Relaxed structures from a DFT study of [CH3][N]1[Si]2[N]([CH3])[C]12[CH3] adsorbed on Ni(111)

They can include metastable forms and reference structures, such as a clean host or a free molecule. Learned potentials proposed many of the starting structures, and made any amorphous part.

A slab (C4H9N2Ni64Si, net moment 38.3 μB), relaxed in rev-vdW-DF2 with the first 32 atoms held:
80
Lattice="9.8909 0 0 -4.9455 8.5658 0 0 0 25" pbc="T T F"
Ni 0 0 6
Ni 2.473 0 6
Ni 4.946 0 6
Ni 7.418 0 6
Ni -1.236 2.141 6
Ni 1.236 2.141 6
Ni 3.709 2.141 6
Ni 6.182 2.141 6
Ni -2.473 4.283 6
Ni 0 4.283 6
Ni 2.473 4.283 6
Ni 4.946 4.283 6
Ni -3.709 6.424 6
Ni -1.236 6.424 6
Ni 1.236 6.424 6
Ni 3.709 6.424 6
Ni 0 1.428 8.019
Ni 2.473 1.428 8.019
Ni 4.946 1.428 8.019
Ni 7.418 1.428 8.019
Ni -1.236 3.569 8.019
Ni 1.236 3.569 8.019
Ni 3.709 3.569 8.019
Ni 6.182 3.569 8.019
Ni -2.473 5.71 8.019
Ni 0 5.71 8.019
Ni 2.473 5.71 8.019
Ni 4.946 5.71 8.019
Ni -3.709 7.852 8.019
Ni -1.236 7.852 8.019
Ni 1.236 7.852 8.019
Ni 3.709 7.852 8.019
Ni 1.246 0.708 10.019
Ni 3.717 0.711 10.03
Ni 6.188 0.711 10.036
Ni 8.659 0.717 10.027
Ni 0 2.849 10.028
Ni 2.475 2.844 10.037
Ni 4.947 2.851 10.038
Ni 7.425 2.852 10.04
Ni -1.231 4.993 10.036
Ni 1.242 4.99 10.034
Ni 3.715 4.993 10.034
Ni 6.186 4.998 10.038
Ni -2.467 7.133 10.03
Ni 0.005 7.135 10.036
Ni 2.481 7.137 10.034
Ni 4.956 7.142 10.037
Ni 3.722 2.138 12.038
Ni 6.186 2.14 12.039
Ni 8.648 2.145 12.045
Ni -2.469 4.281 12.039
Ni 0.007 4.279 12.035
Ni 2.482 4.281 12.032
Ni 4.95 4.28 12.038
Ni -3.699 6.415 12.038
Ni -1.219 6.408 12.038
Ni 1.249 6.417 12.036
Ni 3.715 6.416 12.032
Ni 0.023 8.558 12.038
Ni 2.479 8.561 12.035
Ni 1.229 2.162 12.05
Ni -2.409 8.53 12.058
Ni 4.922 8.561 12.05
Si 1.337 0.649 13.734
H 2.852 3.293 14.679
H 4.812 6.54 14.69
N 1.845 1.59 15.267
N -4.141 8.289 15.261
C 2.506 2.823 15.614
C 5.04 7.088 15.619
C 1.298 0.67 16.066
H 1.824 3.531 16.114
H 4.084 7.308 16.124
H 3.388 2.648 16.253
H 5.649 6.431 16.263
C 1.232 0.679 17.551
H 0.182 0.669 17.881
H 1.73 1.562 17.967
H -3.237 8.338 17.955

A slab (C4H9N2Ni64Si, net moment 38.1 μB), relaxed in rev-vdW-DF2 with the first 32 atoms held:
80
Lattice="9.8909 0 0 -4.9455 8.5658 0 0 0 25" pbc="T T F"
Ni 0 0 6
Ni 2.473 0 6
Ni 4.946 0 6
Ni 7.418 0 6
Ni -1.236 2.141 6
Ni 1.236 2.141 6
Ni 3.709 2.141 6
Ni 6.182 2.141 6
Ni -2.473 4.283 6
Ni 0 4.283 6
Ni 2.473 4.283 6
Ni 4.946 4.283 6
Ni -3.709 6.424 6
Ni -1.236 6.424 6
Ni 1.236 6.424 6
Ni 3.709 6.424 6
Ni 0 1.428 8.019
Ni 2.473 1.428 8.019
Ni 4.946 1.428 8.019
Ni 7.418 1.428 8.019
Ni -1.236 3.569 8.019
Ni 1.236 3.569 8.019
Ni 3.709 3.569 8.019
Ni 6.182 3.569 8.019
Ni -2.473 5.71 8.019
Ni 0 5.71 8.019
Ni 2.473 5.71 8.019
Ni 4.946 5.71 8.019
Ni -3.709 7.852 8.019
Ni -1.236 7.852 8.019
Ni 1.236 7.852 8.019
Ni 3.709 7.852 8.019
Ni 1.247 0.71 10.029
Ni 3.712 0.709 10.04
Ni 6.19 0.709 10.034
Ni 8.662 0.709 10.034
Ni 0.006 2.85 10.036
Ni 2.479 2.852 10.037
Ni 4.951 2.855 10.04
Ni 7.424 2.852 10.034
Ni -1.234 4.995 10.032
Ni 1.244 4.995 10.036
Ni 3.718 4.99 10.03
Ni 6.182 4.995 10.03
Ni -2.472 7.139 10.03
Ni 0.006 7.135 10.034
Ni 2.481 7.134 10.035
Ni 4.945 7.138 10.019
Ni 2.487 0.003 12.046
Ni -1.236 2.149 12.036
Ni 1.246 2.147 12.038
Ni 3.717 2.137 12.039
Ni 6.189 2.136 12.036
Ni -2.467 4.281 12.031
Ni 0.002 4.282 12.036
Ni 2.473 4.272 12.038
Ni 4.95 4.269 12.046
Ni -3.691 6.413 12.033
Ni -1.232 6.421 12.03
Ni 1.23 6.42 12.036
Ni 0.008 8.562 12.037
Ni 2.475 8.565 12.029
Ni 0.02 0.048 12.061
Ni 3.68 6.383 12.064
Si 4.843 7.203 13.736
H 7.103 0.095 14.65
H -2.385 5.726 14.72
N 5.773 6.705 15.269
N 3.905 7.745 15.26
C -2.893 6.045 15.643
C 2.691 8.445 15.591
H 7.837 0.842 16.09
C 4.843 7.246 16.067
H -2.213 6.72 16.19
H 2.024 7.835 16.222
H 6.809 5.147 16.256
C 4.878 7.282 17.553
H -4.155 7.883 17.892
H 5.013 6.266 17.953
H 3.957 7.713 17.962

A slab (C4H9N2Ni64Si, net moment 38.3 μB), relaxed in rev-vdW-DF2 with the first 32 atoms held:
80
Lattice="9.8909 0 0 -4.9455 8.5658 0 0 0 25" pbc="T T F"
Ni 0 0 6
Ni 2.473 0 6
Ni 4.946 0 6
Ni 7.418 0 6
Ni -1.236 2.141 6
Ni 1.236 2.141 6
Ni 3.709 2.141 6
Ni 6.182 2.141 6
Ni -2.473 4.283 6
Ni 0 4.283 6
Ni 2.473 4.283 6
Ni 4.946 4.283 6
Ni -3.709 6.424 6
Ni -1.236 6.424 6
Ni 1.236 6.424 6
Ni 3.709 6.424 6
Ni 0 1.428 8.019
Ni 2.473 1.428 8.019
Ni 4.946 1.428 8.019
Ni 7.418 1.428 8.019
Ni -1.236 3.569 8.019
Ni 1.236 3.569 8.019
Ni 3.709 3.569 8.019
Ni 6.182 3.569 8.019
Ni -2.473 5.71 8.019
Ni 0 5.71 8.019
Ni 2.473 5.71 8.019
Ni 4.946 5.71 8.019
Ni -3.709 7.852 8.019
Ni -1.236 7.852 8.019
Ni 1.236 7.852 8.019
Ni 3.709 7.852 8.019
Ni 1.242 0.711 10.036
Ni 3.714 0.712 10.031
Ni 6.187 0.703 10.032
Ni 8.662 0.712 10.03
Ni 4.952 2.847 10.035
Ni 7.423 2.847 10.036
Ni 0.005 2.853 10.035
Ni 2.479 2.853 10.033
Ni -1.23 4.997 10.038
Ni 1.242 4.994 10.026
Ni 3.715 4.997 10.037
Ni 6.188 4.992 10.035
Ni -2.465 7.136 10.039
Ni 0.002 7.135 10.024
Ni 2.48 7.135 10.026
Ni 4.949 7.136 10.038
Ni 0.016 0 12.037
Ni 2.47 0.001 12.037
Ni -1.224 2.142 12.034
Ni 1.243 2.144 12.038
Ni 3.709 2.141 12.031
Ni 6.188 2.14 12.033
Ni -2.467 4.275 12.036
Ni 0.009 4.281 12.031
Ni 2.477 4.282 12.029
Ni 4.952 4.276 12.035
Ni -3.703 6.416 12.036
Ni -1.24 6.413 12.049
Ni 1.239 6.412 12.036
Ni 3.724 6.414 12.049
Ni 7.475 0.002 12.068
Ni -0.039 8.561 12.067
Si 1.261 7.977 13.748
H 5.92 2.45 14.662
H 1.516 4.941 14.722
N 6.109 0.486 15.273
N 1.345 6.922 15.278
C 5.962 1.88 15.605
C 1.465 5.535 15.648
C 1.241 7.991 16.078
H 5.028 2.077 16.157
H 6.82 2.257 16.188
H 0.593 5.188 16.228
H 2.385 5.343 16.227
C 1.208 7.973 17.565
H 0.304 7.45 17.913
H 6.155 0.424 17.975
H 2.075 7.421 17.956

A slab (C4H9N2Ni64Si, net moment 38.4 μB), relaxed in rev-vdW-DF2 with the first 32 atoms held:
80
Lattice="9.8909 0 0 -4.9455 8.5658 0 0 0 25" pbc="T T F"
Ni 0 0 6
Ni 2.473 0 6
Ni 4.946 0 6
Ni 7.418 0 6
Ni -1.236 2.141 6
Ni 1.236 2.141 6
Ni 3.709 2.141 6
Ni 6.182 2.141 6
Ni -2.473 4.283 6
Ni 0 4.283 6
Ni 2.473 4.283 6
Ni 4.946 4.283 6
Ni -3.709 6.424 6
Ni -1.236 6.424 6
Ni 1.236 6.424 6
Ni 3.709 6.424 6
Ni 0 1.428 8.019
Ni 2.473 1.428 8.019
Ni 4.946 1.428 8.019
Ni 7.418 1.428 8.019
Ni -1.236 3.569 8.019
Ni 1.236 3.569 8.019
Ni 3.709 3.569 8.019
Ni 6.182 3.569 8.019
Ni -2.473 5.71 8.019
Ni 0 5.71 8.019
Ni 2.473 5.71 8.019
Ni 4.946 5.71 8.019
Ni -3.709 7.852 8.019
Ni -1.236 7.852 8.019
Ni 1.236 7.852 8.019
Ni 3.709 7.852 8.019
Ni 1.246 0.708 10.021
Ni 3.714 0.71 10.038
Ni 6.191 0.713 10.037
Ni 8.662 0.713 10.03
Ni 0.004 2.848 10.031
Ni 2.478 2.852 10.028
Ni 4.95 2.852 10.036
Ni 7.42 2.854 10.03
Ni -1.231 4.989 10.037
Ni 1.239 4.989 10.037
Ni 3.713 4.995 10.033
Ni 6.186 4.995 10.035
Ni -2.467 7.136 10.038
Ni 0.007 7.134 10.036
Ni 2.48 7.14 10.037
Ni 4.951 7.136 10.027
Ni 3.717 2.14 12.035
Ni 6.175 2.144 12.036
Ni 0.006 4.284 12.04
Ni 2.48 4.279 12.028
Ni 4.946 4.283 12.038
Ni 7.413 4.287 12.035
Ni -3.704 6.419 12.034
Ni -1.226 6.418 12.036
Ni 1.245 6.419 12.036
Ni 3.717 6.421 12.028
Ni -4.919 8.543 12.047
Ni 0.01 8.559 12.036
Ni 2.475 8.559 12.043
Ni 1.274 2.13 12.052
Ni 8.612 2.163 12.072
Ni -2.453 8.554 12.05
Si -0.068 1.484 13.745
H 1.324 4.199 14.696
H 3.462 7.347 14.703
N 9.406 0.497 15.271
N 0.492 2.398 15.27
C 1.207 3.601 15.614
C 3.901 7.78 15.616
H 2.216 3.385 16.005
H 4.669 7.078 15.985
C 0.087 1.405 16.068
H 0.652 4.208 16.349
H 3.101 7.875 16.369
C 0.281 1.31 17.539
H 1.263 0.857 17.752
H 9.401 0.677 17.996
H 0.263 2.306 18

A slab (C4H9N2Ni64Si, net moment 38.2 μB), relaxed in rev-vdW-DF2 with the first 32 atoms held:
80
Lattice="9.8909 0 0 -4.9455 8.5658 0 0 0 25" pbc="T T F"
Ni 0 0 6
Ni 2.473 0 6
Ni 4.946 0 6
Ni 7.418 0 6
Ni -1.236 2.141 6
Ni 1.236 2.141 6
Ni 3.709 2.141 6
Ni 6.182 2.141 6
Ni -2.473 4.283 6
Ni 0 4.283 6
Ni 2.473 4.283 6
Ni 4.946 4.283 6
Ni -3.709 6.424 6
Ni -1.236 6.424 6
Ni 1.236 6.424 6
Ni 3.709 6.424 6
Ni 0 1.428 8.019
Ni 2.473 1.428 8.019
Ni 4.946 1.428 8.019
Ni 7.418 1.428 8.019
Ni -1.236 3.569 8.019
Ni 1.236 3.569 8.019
Ni 3.709 3.569 8.019
Ni 6.182 3.569 8.019
Ni -2.473 5.71 8.019
Ni 0 5.71 8.019
Ni 2.473 5.71 8.019
Ni 4.946 5.71 8.019
Ni -3.709 7.852 8.019
Ni -1.236 7.852 8.019
Ni 1.236 7.852 8.019
Ni 3.709 7.852 8.019
Ni 1.242 0.711 10.036
Ni 3.715 0.709 10.037
Ni 6.187 0.71 10.036
Ni 8.66 0.713 10.041
Ni 0.002 2.849 10.027
Ni 2.476 2.853 10.034
Ni 4.955 2.854 10.033
Ni 7.43 2.851 10.028
Ni -1.229 4.999 10.019
Ni 1.235 4.993 10.037
Ni 3.715 4.994 10.033
Ni 6.194 4.997 10.035
Ni -2.471 7.136 10.031
Ni 0.005 7.135 10.033
Ni 2.475 7.133 10.037
Ni 4.954 7.133 10.038
Ni 2.473 0.011 12.038
Ni 4.958 0.011 12.038
Ni 1.246 2.137 12.035
Ni 3.717 2.144 12.036
Ni 6.188 2.139 12.033
Ni 8.661 2.125 12.047
Ni 2.486 4.279 12.032
Ni 4.95 4.281 12.03
Ni 7.412 4.26 12.04
Ni -3.708 6.427 12.041
Ni 1.246 6.426 12.035
Ni 3.714 6.42 12.037
Ni -4.941 8.56 12.039
Ni 2.478 8.56 12.039
Ni 0.027 4.25 12.054
Ni -1.235 6.483 12.063
Si -1.189 5.093 13.734
H 5.689 4.609 14.708
H 1.817 5.62 14.676
N -2.228 4.852 15.264
N -0.119 5.203 15.259
C 6.306 4.515 15.616
C 1.27 5.375 15.601
H 6.216 3.477 15.976
H 1.711 4.453 16.017
C -1.156 4.942 16.06
H 1.415 6.204 16.313
H 5.903 5.203 16.378
C -1.122 4.742 17.532
H -1.005 3.669 17.755
H -2.06 5.08 17.994
H -0.276 5.278 17.981
